[PBEsol] ordered In0.5Ga0.5As0.5Sb0.5 [Pmm2, no. 25], (010) biaxial strain, ε = -0.75%: volume = 28.1 Å³/atom
[GW (G0W0@PBEsol)] HfSSe [P3m1, no. 156]: theoretical smallest direct gap = 2.346 eV
[PBEsol] ordered CdSe0.4Te0.6 [I-4m2, no. 119], [110]–[001] shear strain: +3.6%: mean distance to the nearest neighbour = 2.712 Å, shortest distance from Te to its first shell of neighbours = 2.783 Å, longest distance from Te to its first shell of neighbours = 2.801 Å
[r2SCAN] V2WCrN2 [P4mm, no. 99]: formation energy = -0.75 eV/atom